Simulation summary

[PET-MAD-S 1.6+D3(BJ) (machine-learned potential)] C20H12As4S4 in C2/c, No. 15: V/N = 14 Å³/atom